Compound & Case & Theory & Remark & Cu 2p3/2 binding energy (referenced to the Fermi level, calibrated to one measured line) [eV] & Cu 2p3/2 CLS relative to the substrate component [eV] & Cu 2p3/2 BE shift from the substrate line (initial-state part only) [eV] & Final-state contribution to the Cu 2p3/2 core-level shift relative to the substrate peak [eV] \\
\hline
bare Cu(111) & surface Cu atom (bonded to 9 Cu, and to 2 C and Co of the adsorbate; 0.2 Å above the adsorbate-free surface's top heavy atom) beside intact adsorbed dicobalt hexacarbonyl tert-butylacetylene, coverage 0.67 per nm² & r2SCAN ΔSCF on r2SCAN+rVV10 geometries & its lab check passed, but had no case like this; partly dissociated, with a bond stretched by over 18% & 932.85 & 0.05 & 0.22 & -0.17 \\